Computed values

According to ωB97M-V//ωB97X-D3(BJ), electron attachment to an isolated MoO2(NH2) molecule with dissociation into neutral MoO2 and the NH2⁻ anion (remark: not checked against measurements) has a thermodynamic energy threshold E_thr at 0 K of 3.52 eV.
According to r2SCAN-D4//ωB97X-D3(BJ), the gas-phase ion-pair formation e⁻ + GeH2MeCl → GeH2Cl⁻ + CH3⁺ + e⁻ (remark: not checked against measurements) has a thermodynamic energy threshold E_thr at 0 K of 11.03 eV.
At the scalar-relativistic r2SCAN level, the Ne + Re system (two neutral atoms in free space) (lowest-energy electronic state found) shows a HOMO eigenvalue at an interatomic distance of 1.2 Å of -3.69 eV, a HOMO eigenvalue at an interatomic distance of 1.3 Å of -3.70 eV, a HOMO eigenvalue at an interatomic distance of 1.4 Å of -3.54 eV, a HOMO eigenvalue at an interatomic distance of 1.5 Å of -3.47 eV, a HOMO eigenvalue at an interatomic distance of 1.6 Å of -3.46 eV and a HOMO eigenvalue at an interatomic distance of 1.8 Å of -4.40 eV.
At the transition-state theory on rev-vdW-DF2//r2SCAN+rVV10 level, the reaction O-H* + Mo(MeCp)(CO)2(NO) → O-Mo(CO)2(NO)* + MeCpH (Mo(MeCp)(CO)2(NO) = dicarbonyl(methylcyclopentadienyl)(nitrosyl)molybdenum) at a full inhibitor layer of aniline (bound by aniline + OH* → C6H6N* + H2O; 4.5 per nm²), less one molecule per cell, on amorphous Al2O3 with 7.2 OH per nm² (1.11 nm² cell, gas at 10 Pa) (remark: not checked against measurements; from a constrained structure, not a true saddle; one patch of a glass that a learned potential made; the slab has a lower form; with estimated vibrations) shows a log10 of the rate constant from the adsorbed state in s⁻¹ at 250 °C of -35.5.
At the r2SCAN+rVV10//rev-vdW-DF2 level, the cyclic surface species cyclo[CH(SiH)CHCHCHCH] on the mixed cobalt/silicon-terminated CoSi2(110) face (remark: the same calculation in rev-vdW-DF2 missed its lab check) shows a formation energy referenced to gas-phase SiH4, CH4 and H2 of 4.92 eV.
According to PBEsol (partly with r2SCAN force constants) + T-matrix, the Er_{Si} defect in 3C-SiC (q = -1) (remark: not checked against measurements; the defect's scattering is probably a little low; a weak resonance can come from the cell's size; from a small supercell, whose images affect the defect strongly) has a resonance frequency for phonon scattering of 3.1 THz.
At the ωB97M-V without VV10//ωB97X-D3(BJ) level, gaseous SnOF2 (name: difluorooxotin) (remark: not checked against measurements) shows an isotropic static electronic polarizability of 5.79 Å3.
According to GGA-PBEsol, the Au_{Ni}–Va_{Ni} pair in MnP-type NiSi in Pnma (in the most stable geometry along its diffusion pathway) (remark: a rival form or path lies close; not checked against measurements) has a lowest eigenvalue of the elastic dipole tensor (positive for lattice expansion) of 6.5 eV, a second-largest principal component of the elastic dipole tensor (positive if the defect expands the lattice) of 6.5 eV and a highest principal component of the elastic dipole tensor, P_max (positive for expansion of the host) of 6.7 eV.
At the ωB97X-D3(BJ) level, the transition state of the gas-phase protolysis TiBr4 + HI → TiBr3I + HBr (singlet path) shows a bond-forming H···Br distance of 1.73 Å and a Mayer bond order of the incipient H···Br bond of 0.39.
According to binary-encounter-Bethe (BEB) theory on Hartree-Fock orbitals with an ωB97M-V threshold, gaseous CuCp(N2) (name: (cyclopentadienyl)(dinitrogen)copper) (remark: not checked against measurements; Hartree-Fock's electronic state may differ from DFT's) has a σ_ion (total, electron impact, 8 eV) of 0.104 Å², a σ_ion (total, electron impact, 10 eV) of 0.927 Å², a σ_ion (total, electron impact, 12 eV) of 1.68 Å², a σ_ion (total, electron impact, 15 eV) of 2.86 Å², a σ_ion (total, electron impact, 20 eV) of 5.33 Å² and a σ_ion (total, electron impact, 30 eV) of 9.74 Å².
At the HSE06 on r2SCAN geometries level, an O atom (bonded to 2 In, 1 Ga and 1 Zn; 3.59 Å from the defect) at an O vacancy holding one H (charge +1; as H on metal; the missing O was bonded to 2 In, 1 Ga and 1 Zn; nearest metals In at 2.0 Å, In at 2.2 Å, Zn at 2.5 Å, Ga at 2.8 Å and Zn at 3.6 Å) in amorphous InGaZnO_x (In/Ga/Zn molar ratio 5/1/3) (remark: such values missed their lab check; a learned potential made the glass; the structure isn't a minimum in HSE06) shows a ¹⁷O quadrupole coupling constant (C_Q) of 2.56 MHz.
According to r2SCAN-D4//PBE0-D3(BJ), the gas-phase reaction Si(CH2tBu)Cl3 → SiCl3 + CH2tBu has an enthalpy of bond dissociation at 298 K of 340.8 kJ/mol.
At the PBE0-D3(BJ)//ωB97X-D3(BJ) level, gaseous PFBr⁻ (singlet, anion of: bromofluorophosphorus) shows an E_el(S = 1) − E_el(S = 0) of 0.19 eV.
According to ωB97M-V//ωB97X-D3(BJ), the gas-phase dissociation LaCp3⁻ → LaCp2⁻ + Cp (remark: not checked against measurements; a ground state's spin is unsure; spin-contaminated) has an E_diss at 0 K of 4.36 eV.
At the LAK on r2SCAN geometries level, an O atom (bonded to 1 In, 1 Ga and 1 Zn; 2.31 Å from the defect) at interstitial H (charge +1; as a hydroxyl; nearest metals Zn at 2.4 Å, Ga at 2.5 Å, Ga at 2.6 Å, In at 2.8 Å and In at 3.0 Å) in low-density amorphous structure of InGaZnO4 at 4.75 grams per cubic centimetre (remark: such values missed their lab check; a learned potential made the glass; includes a lasting rearrangement of the glass) shows a ¹⁷O quadrupole coupling constant (C_Q) of 5.31 MHz.
According to r²SCAN, an O atom (bonded to 2 In and 2 Zn; 2.74 Å from the defect) at an O vacancy (charge +2; the missing O was bonded to 2 In and 1 Zn; nearest metals In at 2.2 Å, Zn at 2.4 Å, In at 2.4 Å, In at 3.1 Å and Zn at 3.2 Å) in amorphous In-Ga-Zn oxide (In:Ga:Zn = 2:1:1) (remark: such values missed their lab check; a learned potential made the glass) has a ¹⁷O quadrupole coupling constant (C_Q) of -3.04 MHz and an asymmetry parameter η of the electric field gradient tensor of 0.72.
According to PBE0-D3(BJ)//ωB97X-D3(BJ), the gas-phase dissociation MoCp(NH2) → Mo(NH2) + Cp (remark: not checked against measurements; a structure keeps a stray imaginary mode) has a ΔE_diss(0 K) of 3.74 eV.
According to r2SCAN + a Boltzmann size-effect model, Cr3Si-type Mo3Al ((111)-oriented single crystal, current direction [10-1], completely diffuse boundary scattering at the surfaces) (remark: not checked against measurements; its bulk resistivity comes from a calculation that missed its lab check) has an electrical resistivity at T = 295 K for a square cross-section interconnect line with 5 nm width of 48.3 μΩ cm, an electrical resistivity at T = 295 K for a square cross-section interconnect line with 10 nm width of 34.5 μΩ cm and an electrical resistivity at T = 295 K for a square cross-section interconnect line with 20 nm width of 27.5 μΩ cm.
At the DD-RSH-CAM level, Ga on Mo's site in 2H-MoS2 in P63/mmc (remark: this method missed its lab check) shows a max. stable charge state q of 0.00 e.
At the r²SCAN level, interstitial H in MgO in Fm-3m (charge -1, Td symmetry) shows an average H–Mg bond length over 4 bonds to the defect H of 1.765 Å and a total spin magnetic moment of 0 Bohr magnetons.
At the r²SCAN level, the C_{Si}–Va_{Si} pair in α-quartz SiO2 in P3221 (charge -4, C1 symmetry, local vibrational mode: the 2nd highest of 2) (remark: its lab check passed, but had no case like this; the structure may be metastable in r2SCAN; may lie within the host's longitudinal optical band) shows a harmonic isotopic shift Δν relative to ¹²C on ¹³C labeling of the defect's C atom of -21.8 cm^-1 and a ¹⁶O → ¹⁸O isotope shift of the harmonic frequency for an O atom 1.33 Å from the defect C atom of -12.1 cm^-1.
According to PBEsol (partly with r2SCAN force constants) + Boltzmann transport (3- and 4-phonon and isotope scattering), C in Fd-3m (remark: only informally compared with measurements) has a κ_L (300 K, boundary MFP 20 nm) of 79.4 W/(m K), a κ_L (300 K, boundary MFP 100 nm) of 318 W/(m K) and a κ_L (300 K, boundary MFP 1000 nm) of 1210 W/(m K).
At the LAK on r2SCAN geometries level, an O atom (neighbours Zn at 1.98 Å (which has 4 O), Zn at 2.02 Å (4 O), Zn at 2.13 Å (4 O), In at 2.15 Å (6 O); 2.47 Å from the defect) at interstitial H (charge 0; as H on metal; nearest metals Zn at 1.7 Å, In at 2.1 Å, Zn at 2.4 Å, Zn at 2.9 Å and In at 3.0 Å) in amorphous In-Zn-O with In:Zn = 1:1 (remark: a learned potential made the glass; the structure isn't a minimum in HSE06; this form is never the stable one in HSE06) shows an oxygen-17 isotropic hyperfine coupling (HFC) of -31.1 MHz, a smallest-magnitude principal value of the ¹⁷O hyperfine tensor of -11.8 MHz, a principal value of A(¹⁷O) with the second-largest magnitude of -12.1 MHz and a largest-magnitude principal value of the ¹⁷O hyperfine tensor of -69.4 MHz.
At the r²SCAN level, silver on a zirconium site at an I2-type (0001) stacking fault in Zr in P63/mmc (remark: this method missed its lab check) shows a change in fault energy per 1% of sites, estimated for a dilute random solid solution of -9.1 mJ/m².